| formula | space group | case | functional | remark | γ$_{surf}$ [J/m^2] |
|---|---|---|---|---|---|
| CrMoTa$_{4}$ | P4/mmm | (1 1 0) surface plane, 8.9 Å thin film | PET-OMat-S (machine-learned potential) | - | 2.45 |
| Al$_{7}$Ag$_{4}$ | C2/m | (0 0 1) surface plane, 13.1 Å thin film | BEEF-vdW | doubtful: it includes the strain energy of another functional's geometry | 1.02 |
| Zn$_{3}$Be$_{2}$Se$_{5}$ | R3m | (11$\bar{2}$0) surface plane, 5.8 Å thin film | HSE | - | 0.38 |
| Zn$_{2}$Ti$_{3}$O | P4$_{1}$32 | (0 0 1) surface plane, 10.1 Å thin film | WC | doubtful: it includes the strain energy of another functional's geometry | 2.48 |